Computed values

NbWSiC3 in P3m1, trigonal was studied in HISS+SOC, where its average volume per atom equals 12.1 Å³/atom.